## InP–InAs0.3125P0.6875 heterointerface, pseudomorphic on InP(110)
HSE06 + spin-orbit coupling results
electron barrier from InP into InAs0.3125P0.6875: -0.109 eV
hole barrier from InP into InAs0.3125P0.6875: -0.232 eV
theoretical energy gap of InP: 1.384 eV
theoretical energy gap of InAs0.3125P0.6875: 1.043 eV